Computed values

hybrid DFT (HSE06) gives a P-for-Si substitution neighboring an Al-for-Si substitution in sinoite (Si2N2O) (q = +1, S = 1/2, approximately C1 symmetry) a N↑ − N↓ summed over all Al atoms of 0.00 electrons, a N↑ − N↓ summed over all N atoms of 0.94 electrons, a N↑ − N↓ summed over all O atoms of 0.06 electrons, a N↑ − N↓ summed over all P atoms of 0.00 electrons and a N↑ − N↓ summed over all Si atoms of 0.00 electrons.
RPBE//rev-vdW-DF2 gives the splitting of surface-bound O3 into surface-bound O2 and O on the rhodium (211) surface already carrying 1.7 cyclopentadienyl ligands per square nanometer (supercell area of 1.78 nm²) (remark: not checked against measurements; an adsorbed state may be short-lived; it may split as it lands; the search may have missed a lower arrangement of the layer) a reaction energy with each species adsorbed separately of -2.75 eV.
r2SCAN on r2SCAN+rVV10 geometries predicts that a vacuum-separated Hf0.5Zr0.5O2 (001) slab containing 6 cation layers and constructed from the monoclinic structure (space group P21/c) (Hf and Zr in alternate planes, 2×1 cell, bare, doped with 1 Si for Hf per 53 Å² cell, dopants in the second cation layer at the face with the lower vacuum level before doping) (remark: not checked against measurements) has a reaction energy for Si doping from alpha-cristobalite, expelling monoclinic-phase HfO2 of 1.261 eV per Si and a vacuum-level offset relative to its undoped value (high-E_vac face minus low-E_vac face, labelled prior to doping) of -0.07 eV.
DFT (r2SCAN) predicts that an O atom (bonded to 4 In at 2.14 to 2.26 Å) in amorphous In-Zn oxide (In:Zn = 2:1) (defect-free, quenched sample 8) (remark: such values missed their lab check; a learned potential made the glass) has a C_Q(¹⁷O) of 1.63 MHz and an EFG asymmetry parameter η of 0.42.
harmonic transition-state theory on RPBE//rev-vdW-DF2 gives the reaction Ni(Me-amd)* → Ni* + Me-amd* on Si-terminated NiSi2(111) precovered with 15.6 Ni per nm² (1.15 nm² cell, Me-amd: N,N'-dimethylacetamidinate) (remark: the saddle has no imaginary mode on a rigid slab) a log10(k1/s⁻¹), forward step, T = 200 °C of 5.6, a log10(k1/s⁻¹), forward step, T = 300 °C of 6.8, a log10(k1/s⁻¹), forward step, T = 400 °C of 7.6 and a base-10 logarithm of the per-site reverse rate constant in s⁻¹ at 300 °C and unit coverages of 8.5.
hybrid DFT (HSE06) predicts that Co on Al's site in wurtzite AlN (P63mc) (net spin 4 μB at charge 0 and 3 μB at charge -1) has a configuration coordinate displacement ΔQ for the 0/-1 transition of 0.82 amu^½ Å and a maximum atomic displacement between charge states 0 and -1 of 0.10 Å.
DFT (r2SCAN) predicts that Na dissolved in hexagonal TaN (P-62m) (Δμi ≤ 0 and vacancy E_f ≥ 0 as the only bounds on the rich limits, no limits from other compounds) (remark: not checked against measurements; may not be converged with the cell's size; this route is in doubt) has an activation energy for interstitial diffusion at equilibrium under Ta-rich conditions, referenced to the most stable site of 9.25 eV and an activation energy for interstitial diffusion at equilibrium under N-rich conditions, referenced to the most stable site of 11.95 eV.
ωB97M-V/C-PCM//B3LYP-D4 gives silicon–oxygen bond rupture by HF together with a second HF in water for the Si(OSiH3)(CH3)2–OSiH3 cluster representing a low-k organosilicate (explicit solvation by 3 extra waters, 1 molar etchant in preassociated form, direct channel, not via an adduct) (remark: this method missed its lab check) a Gibbs energy of activation at 25 °C taken as the largest increase from the reactants or any preceding minimum of 88.9 kJ/mol and a decadic logarithm of the Eyring–Polanyi rate per bond in s⁻¹ at 25 °C with the pre-formed etchant complex at 1 mol dm⁻³ of -2.8.
HSE06 on r2SCAN geometries predicts that an extra Ir atom in amorphous Ga2O3 (Fermi level at mid-gap) (remark: not checked against measurements; a learned potential made the glass) has a most stable charge state of 3 e.
DFT (r2SCAN) gives an In atom (bonded to 6 O; 3.92 Å from the defect) at an O vacancy (charge 0; the missing O was bonded to 2 In, 1 Ga and 1 Zn; nearest metals Zn at 1.7 Å, Ga at 2.0 Å, In at 2.4 Å, In at 2.6 Å and Ga at 3.2 Å) in amorphous mixed oxide of indium, gallium and zinc in the atomic proportions 4:1:1 (remark: not checked against measurements; a learned potential made the glass; with the core hole its sign may differ) an initial-state ΔBE(In 1s) vs. the In mean in the defect-free film of -0.45 eV and an In 1s BE shift (initial state only, same atom, defective minus pristine) of -0.30 eV.
r2SCAN on HSE06 geometries gives a Si-for-Hf substitution neighboring a Sc-for-Hf substitution in monoclinic HfO2 (P2_1/c) (charge 0, spin 1/2, about C1 symmetry, nucleus: Hf with 7 O at 2.03 to 2.25 Å, 2.21 Å from the atom with the most spin) (remark: a lower, rearranged state exists; the isotropic part lacks core polarization) an isotropic component of the ¹⁷⁷Hf hyperfine tensor of -19.8 MHz and an axial part (A∥ − A_iso)/2 of the ¹⁷⁷Hf hyperfine tensor of -0.64 MHz.
DFT (r2SCAN) predicts that a freestanding 0.48 nm (10-10) film of hexagonal Re (P6_3/mmc) (4 atomic layers, both surfaces Re-terminated and cleaved 0.80 Å above the next layer, T = 300 K, transport along [1-210]) (remark: not checked against measurements) has a width-normalised Sharvin conductance GSh/W of 9.06 G₀/nm, a specific ballistic conductance Gb/A of 1.47 ×10¹⁵ S/m², a ballistic conductance per unit area normalised by its bulk value of 1.32 and a CRTA conductivity divided by the bulk value at identical τ of 1.28.
r2SCAN+rVV10//rev-vdW-DF2 predicts that Pt(CH3)2(CO)2 adsorbed on silicon-terminated PtSi(011) (lattice axes b < a < c) with a precoverage of 5.7 Cl per nm² (supercell area of 1.58 nm²) (remark: the same calculation in rev-vdW-DF2 missed its lab check on clean surfaces; the surface itself rearranges; it may split as it lands; it binds differently on the clean surface) has a coverage-induced change in adsorption energy from the clean surface (positive if weaker) of 1.18 eV.
r2SCAN+rVV10//rev-vdW-DF2 predicts that RuO(CH2CHCHCH2) adsorbed on Ru(10-15) with an O precoverage of 8.9 nm⁻² (supercell area of 1.35 nm²) (remark: the same calculation in rev-vdW-DF2 missed its lab check on clean surfaces; the layer rearranges into a higher form than its reference, and a lower one may exist; the search may have missed a lower arrangement of the layer) has an E_form using solid Ru and CH4, H2O and H2 gases as references of 4.45 eV.
ωB97M-V//r2SCAN+rVV10 predicts that the ligand transfer F* + SiCl(CH3)3 → Cl* + SiF(CH3)3, which hands Cl to a top Si atom (originally bonded to 3 O and 1 F) on amorphous SiO2 with 4.1 F per nm² (1.45 nm² cell) (remark: not checked against measurements; one patch of a glass that a learned potential made; the surface is metastable, as it has a lower form) has a pre-reaction adsorption energy, negative for a bound state of -0.44 eV, a ΔE (separated reactants → separated products) of 0.16 eV, a ΔE_rxn (separated reactants → adsorbed products, before desorption) of -0.11 eV and a desorption energy (E_des) of the gas-phase product of 0.28 eV.
harmonic transition-state theory on r2SCAN+rVV10//rev-vdW-DF2 predicts that MoCl4* → MoCl3* + Cl* on the Si-terminated Mo3Si(110) surface with 3.7 N(CH3)2/nm² preadsorbed (supercell area of 1.35 nm²) (remark: the same calculation in rev-vdW-DF2 missed its lab check on clean surfaces' barriers; the layer rearranges into a higher form than its reference, and a lower one may exist; the search may have missed a lower arrangement of the layer; may be too fast, as any rise to the separated fragments isn't counted) has a log10(k1/s⁻¹), forward step, T = 200 °C of 5.8, a log10(k1/s⁻¹), forward step, T = 300 °C of 7.1, a log10(k1/s⁻¹), forward step, T = 400 °C of 8.0 and a log10 of the unblocked reaction probability per gas-surface encounter at 300 °C (no blocking by the layer) of 0.0.